1. ZnSe2 (P63/mmc): r2SCAN+D3(BJ) (remark: doubtful: it includes the strain energy of another functional's geometry) E − E_pyrite 377.9 meV per atom